Simulation summary

[HSE06] monoclinic Ga₂O₃, Ga lattice site with tetrahedral coordination: on-site spring constant k_min of gallium in the most compliant direction = 19.4 eV/Å², on-site force constant of Ga along the intermediate principal axis = 24.2 eV/Å², largest eigenvalue of the on-site force-constant matrix of Ga = 26.8 eV/Å²
[HSE06] 3C-SiC, Ga atom occupying a C lattice site, q = -1: direction-independent on-site spring constant k of gallium = 24.9 eV/Å²
[r2SCAN] bixbyite In2O3 (Ia-3), Ga on In's site, S6-symmetric In site, neutral: on-site spring constant k_min of gallium in the most compliant direction = 9.4 eV/Å², on-site force constant of Ga along the intermediate principal axis = 13.9 eV/Å², largest eigenvalue of the on-site force-constant matrix of Ga = 13.9 eV/Å²
[HSE06] diamond (C), substitutional Ga impurity, q = -1: direction-independent on-site spring constant k of gallium = 46.1 eV/Å²
[PBEsol] GaSb-I (remark: the host's gap nearly or wholly closes in this functional): direction-independent on-site spring constant k of gallium = 7.7 eV/Å²